* Rh(111) (clean surface), F atom (bonded to Ti) of intact adsorbed TiF4, adsorbed at an areal density of 1.01/nm²: PBEsol ΔSCF on r²SCAN+rVV10 geometries (remark: not checked against measurements) F 1s CLS vs. Ti-bonded F in gas-phase TiF4 (WF of the adsorbate-free surface added) -3.74 eV